According to r²SCAN, MoSi2-type Hf2Cu [I4/mmm] has a calculated electronic band gap of 0.00 eV.
At the r2SCAN+rVV10 level, monoclinic C₈H₄N₈ [P2₁] shows a shortest C–H bond length of 1.08 angstrom, a NN N–N separation of 1.12 angstrom, a shortest C–N bond length of 1.31 angstrom and a NN C–C separation of 1.38 angstrom.
At the r²SCAN level, monoclinic Co₃Ni₅ [P2/m] shows a spontaneous magnetization of 1.26 T and a spin polarization at the Fermi level of -69 %.
At the r²SCAN level, Ca4AgCd3 [R-3m] shows a number of electrons in occupied 4d states per Ag atom of 9.9, a centroid of the occupied Ag 4d PDOS (E_F = 0) of -4.82 eV, a number of electrons in occupied 4d states per Cd atom of 10 and a centroid of the occupied Cd 4d PDOS (E_F = 0) of -8.95 eV.